First-principles data

compound & symmetry & case & functional & remark & result \\
\hline
planar-constrained hexagonal h-AlN with 8.33% of the cations replaced by Sc & - & cell and ions relaxed to zero stress, single Al$_{44}$Sc$_4$N$_{48}$ SQS cell & r2SCAN & not checked against measurements & relative energy (wurtzite phase = 0) 184.2 meV per formula unit \\
substrate-free HfO$_2$ film with a thickness of 8 cation layers, cut parallel to the (101) plane of the polar Pca21 crystal & - & polar axis [001], coverage of 2 H$_2$O per 36 Å² on each face, with 1 H⁺ per 36 Å² shifted from the positive face to the negative face & r²SCAN on r²SCAN+rVV10 geometries & not checked against measurements; sensitive to the arrangement of H & vacuum level difference between the polar faces (positive minus negative) 1.46 eV \\
gaseous RhF(NH2)⁺ & - & triplet, cation of: amidofluororhodium & B2GP-PLYP-D3(BJ)//ωB97X-D3(BJ) & the singlet is spin-contaminated, so the true gap may differ much; a ground state's spin is unsure; spin-contaminated & singlet–triplet electronic energy gap (E$_S$ − E$_T$) 0.14 eV \\
(Zn, Ti)-codoped w-GaN with Zn on 16.7% and Ti on 16.7% of cation sites & - & fully relaxed, single Ga$_{32}$Zn$_8$Ti$_8$N$_{48}$ SQS, single domain & HSE06 & the same calculation in r2SCAN+rVV10 missed its lab check & piezoelectric strain constant d$_{33}$ 4.0 pm/V; piezoelectric strain constant d$_{31}$ -1.8 pm/V; piezoelectric strain constant d$_{15}$ -2.3 pm/V; film piezoelectric modulus d33,f under substrate clamping, along c 2.77 pm/V \\
clean C54-TiSi$_2$(001) & - & C atom (in C2H6N; bonded to 3 H and N; one of 6 alike) of reacted Sn(NMe2)4 (split into C2H6NSn (on Si and Ti), 2 × C2H6N (on Ti) and C2H6N (on Si)), coverage = 0.64/nm2 & RPBE ΔSCF on r²SCAN+rVV10 geometries & its lab check passed, but had no case like this; the thin slab distorts; the surface is metastable, as it has a lower form; other products may be lower & binding energy E$_b$ of the carbon 1s level with respect to the Fermi energy after calibration to one experimental line 285.46 eV \\
cubic GaSb & No. 216 & Se_Sb at the (111) intrinsic stacking fault, q = +1 & r2SCAN & - & QTAIM charge of Se in the site adjacent to the fault plane -0.80 e; distance between selenium and its closest atom, for Se on the site nearest the fault plane 2.634 Å; Q$_{Bader}$(Se), far from the fault -0.79 e; shortest interatomic distance to Se at a site far from the fault 2.635 Å \\
clean (100)-oriented TiN surface & - & (1-ethyl-1,4-cyclohexadiene)(ethylbenzene)ruthenium adsorbed on a full inhibitor layer of 3-hexyne (bound by hexyne → C6H9* + ½ H2; 2.8 per nm²), supercell area of 1.78 nm² & transition-state theory on optB88-vdW//r²SCAN+rVV10 & not checked against measurements; with estimated vibrations & activation energy of non-dissociative desorption at 250 °C (Arrhenius) 0.95 eV; log10 of the rate coefficient for molecular desorption in s⁻¹ at 150 °C 7.7; log10 of the rate coefficient for molecular desorption in s⁻¹ at 250 °C 9.9; log10 of the rate coefficient for molecular desorption in s⁻¹ at 350 °C 11.4 \\
a-InGaZnO (In:Ga:Zn = 2:3:1) & - & Ga atom (with a share of the trapped electrons; neighbours O at 1.92, 1.92, 1.96 and 2.02 Å; nearest metal Ga at 2.65 Å; 2.22 Å from the defect) at an O vacancy holding one H (charge -1; as H on metal; the missing O was bonded to 1 In and 2 Ga; nearest metals Ga at 2.0 Å, In at 2.1 Å, Ga at 2.2 Å, Ga at 2.6 Å and Ga at 3.4 Å) & r²SCAN ΔSCF & not checked against measurements; a learned potential made the glass; it may ionize in a larger cell; metals trap two of the electrons, and in HSE06 such forms are almost never as stable as charge +1; without the cell's charged background, about 0.2 eV higher per unit of positive charge & Ga 2p core-level binding energy shift relative to the Ga average in the defect-free film -0.94 eV \\
substrate-free ZrO$_2$ film with a thickness of 8 cation layers, cut parallel to the (011) plane of the polar Pca21 crystal & - & polar axis along c, 1 H$_2$O adsorbed on each surface per 38 Å² cell & LDA on r²SCAN+rVV10 geometries & not checked against measurements; it may have no barrier to the lower form; sensitive to the arrangement of H; only metastable & vacuum level difference between the polar faces (positive minus negative) -1.77 eV \\
a-In-Ga-O (cation ratio In:Ga = 3:1) & - & O atom (bonded to 4 In; 3.02 Å from the defect) at an O vacancy (charge 0; the missing O was bonded to 3 In; nearest metals In at 1.7 Å, In at 2.0 Å, In at 2.1 Å, In at 3.7 Å and In at 3.7 Å) & HSE06 on r²SCAN geometries & such values missed their lab check; a learned potential made the glass; the structure isn't a minimum in HSE06; it may ionize in a larger cell; the sign means little, as η is near 1 & C_Q (e²qQ/h) of ¹⁷O 2.10 MHz \\
reactant complex of the gas-phase ligand exchange Rh(cod)Cp + AlCl3 → Rh(cod)Cl + AlCpCl2 & - & singlet; cod: 1,5-cyclooctadiene & ωB97X-D3(BJ) & - & Al-C internuclear distance for the bond formed in going from reactants to products 2.15 Å; Al–C Mayer BO (bond made in the reaction) 0.59 \\
P filling a single Ni vacancy 3.8 Å beneath the δ-Ni$_2$Si(100) surface with Ni termination & - & lattice parameters b < a < c, P moves off the lattice site on relaxation & rev-vdW-DF2 & - & vertical offset of P above the highest atoms of the clean substrate -1.87 Å; off-site displacement of P 1.91 Å; closest phosphorus–nickel contact distance 2.19 Å; closest phosphorus–silicon contact distance 2.44 Å; P Bader charge -0.39 e; maximum host-atom displacement Δr$_{max}$ 1.13 Å \\
isolated neutral Sc–Bi atom pair & - & lowest state found, referenced to the free atoms & scalar-relativistic ωB97M-V & not checked against measurements & pair potential V(r) at r = 0.7 Å 777.5 eV; pair potential V(r) at r = 0.8 Å 476.2 eV; pair potential V(r) at r = 0.9 Å 304.9 eV; pair potential V(r) at r = 1 Å 202.0 eV \\
hexagonal La2O3 & P-3m1 & Cd on La's site & DD-RSH-CAM & this charge state isn't settled & nearest-neighbour Cd–O distance, charge state +3 2.10 Å; magnitude of the Cd displacement from its lattice site for defect charge +3 0.36 Å \\
a-InGaZnO (In:Ga:Zn = 2:1:2) & - & H atom (of a hydroxyl; nearest O at 1.020 and 1.52 Å; its O has Ga at 1.88 Å (which has 4 O), Zn at 2.03 Å (4 O), Zn at 2.14 Å (6 O)) at interstitial H (charge +1; as a hydroxyl; nearest metals Ga at 2.3 Å, Ga at 2.3 Å, Zn at 2.7 Å, In at 2.8 Å and Zn at 3.0 Å) & LAK on r²SCAN geometries & such values missed their lab check, which had only other elements; a learned potential made the glass & ²H quadrupole coupling constant C_Q 0.144 MHz; asymmetry parameter η of the electric field gradient tensor 0.04 \\
gas-phase ion-pair formation e⁻ + MoCpMe(CO) → MoCp(CO)⁺ + CH3⁻ + e⁻ & - & - & B2GP-PLYP-D3(BJ)//ωB97X-D3(BJ) & not checked against measurements; a ground state's spin is unsure & thermochemical threshold at 0 K 8.84 eV \\